DFT results

CaSb2O4 (C2/m), 2D sheet, 2-layer by DFT-LDA => ionization potential 5.13 eV
MgSn2As2 (R-3m), (11-20) surface, 4.0 Å film by hybrid DFT (HSE06) (remark: doubtful: this k-mesh is coarse for a metal) => ionization potential 4.64 eV
pyroxene-type FeGeO3(001) slab, 10.0 Å thick by HSE12 (remark: doubtful: this k-mesh is coarse for a metal) => ionization potential 6.42 eV
CdVI4, neutral vanadium antisite on the I site (next to 1 Cd and 2 V) in a sheet, 36-atom supercell by HSEsol (remark: doubtful) => ionization potential 5.43 eV
AlGaS2Se(010) slab (Cm), 7.5 Å thick by WC => ionization potential 5.75 eV
RbAg2Cl3 (Immm), (010) surface, 8.2 Å film by DFT (PBEsol) => ionization potential 5.61 eV
ScYRb2S4(11-20) slab (P-3m1), 9.8 Å thick by hybrid DFT (HSE06) => ionization potential 4.71 eV
IrPTe(001) slab (Pbca), 18.3 Å thick by hybrid DFT (HSE06) => ionization potential 5.23 eV
IrSbS(010) slab (Pca2_1), 6.0 Å thick by DFT (r2SCAN) => ionization potential 4.86 eV
TiBaO3(100) slab (C2/m), 12.9 Å thick by hybrid DFT (HSE06) => ionization potential 5.98 eV
Ag3PTe4(100) slab (Pmn2_1), 8.7 Å thick by vdW-DF => ionization potential 4.44 eV
Zr2N2Te(11-20) slab (P6_3/mmc), 5.5 Å thick by r2SCAN+SOC => ionization potential 5.69 eV